{"compound": "amorphous InGaZnO_x (In/Ga/Zn molar ratio 1/3/6)", "system": "Zn atom (bonded to 4 O at 1.97 to 2.04 Å), melt-quench model no. 3, without defects", "method": "r2SCAN", "remark": "such values missed their lab check; a learned potential made the glass", "⁶⁷Zn C_Q [MHz]": 18.2, "asymmetry ηQ of the quadrupole coupling tensor": 0.18}